Computed values

PBEsol (partly with r²SCAN force constants) + T-matrix and Boltzmann transport gives a S-for-C substitution in 4H-silicon carbide (4H polytype, C(h) site, q = +2, no phonon-carrier scattering, defect concentration 1×10²⁰ cm⁻³) (remark: the same calculation in r2SCAN missed its lab check on dopants that give free carriers) a mean rate of pure mass-difference scattering of phonons by defects at 2 THz of 0.043 ns⁻¹, a mean rate of pure mass-difference scattering of phonons by defects at 3 THz of 0.24 ns⁻¹, a mean rate of pure mass-difference scattering of phonons by defects at 4 THz of 0.85 ns⁻¹, a mean rate of pure mass-difference scattering of phonons by defects at 6 THz of 7.0 ns⁻¹, a mean rate of pure mass-difference scattering of phonons by defects at 8 THz of 35 ns⁻¹ and a mean rate of pure mass-difference scattering of phonons by defects at 12 THz of 17 ns⁻¹.